{"compound": "MgCoFeO4", "space_group": "P4122, no. 91", "method": "r2SCAN+U", "shear modulus G [GPa]": 84.7, "tensile modulus [GPa]": 222, "Poisson's ratio": 0.31, "calculated density [g cm⁻³]": 4.87, "B [GPa]": 194, "universal elastic anisotropy index": 0.25}
{"compound": "AgSn2SeS3", "space_group": "R-3m, no. 166", "method": "r2SCAN+rVV10", "shear modulus G [GPa]": 9.6, "tensile modulus [GPa]": 26.7, "B [GPa]": 30.6, "universal elastic anisotropy index": 5.0}
{"compound": "Sr2CaAu4Ga3", "space_group": "P-4m2", "method": "r2SCAN", "shear modulus G [GPa]": 18.0, "universal elastic anisotropy index": 0.21}
{"compound": "Sc4FeAg3", "space_group": "P4/mmm, no. 123", "method": "r2SCAN", "shear modulus G [GPa]": 27.2, "tensile modulus [GPa]": 73.6, "universal elastic anisotropy index": 0.53}